DFT results

Q: What does HSE06 give for the (11-20) surface of SnGe4Se4Te in R3m (6.0 Å film)?
A: The surface energy σ is 0.3 J/m².

Q: What does HISS give for the (1 0 1) face of CrNb$_{4}$Si$_{3}$ in I4/mcm, #140 (thickness t = 8.8 Å) (remark: doubtful: it includes the strain energy of another functional's geometry)?
A: The surface energy σ is 2.6 J/m².